SnPbZnMgS4 [P2/m], uniaxial [010] strain of +2.4%, laterally clamped by DFT (PBEsol) -> calculated band gap 0.00 eV
CuSiAsSe [R3m] by PBEsol+D3 -> calculated band gap 0.00 eV
NaLi2TaO4 [C2/m] by DFT (PBEsol) -> bulk modulus 53 GPa
ordered Cs1.5Rb0.5Te [P-4m2], (001)-plane biaxial strain: +0.75% by HSE06 hybrid DFT -> lowest optical phonon at the zone centre (negative if imaginary) 35.54 cm⁻¹